Crystal, Space group, System, Theory, Remark, Average nearest-neighbor distance [Å], Vertical distance between the film's topmost and bottommost nuclei [Å], Shortest interatomic distance [Å]
TiRuFeGe, F-43m, "(110) slab, film 6.2 angstroms in thickness", r2SCAN meta-GGA, doubtful, 2.507, 4.434, 2.475
Cd2In2O5, R3m, "(11-20) slab, film 3.5 angstroms in thickness", HSE06 hybrid DFT, -, 2.078, 2.284, 2.051
K2LiGaAs2, Cmce, "(110) slab, film 14.4 angstroms in thickness", HSE06 hybrid DFT, -, 2.765, 13.13, 2.328
NbAu4, I4/mmm, "(101) slab, film 8.6 angstroms in thickness", r2SCAN meta-GGA, -, 2.791, 8.254, 2.755